compound & functional & remark & migration barrier of the Ir_Ru–V_Ru complex in the [1-100] direction [eV] & migration barrier of the Ir_Ru–V_Ru complex in the [11-2-6] direction [eV] \\
\hline
Ir diffusion along the (11-21)[1-100] symmetric tilt grain boundary in hcp Ru & DFT-r2SCAN & this method missed its lab check & 1.46 & 1.49 \\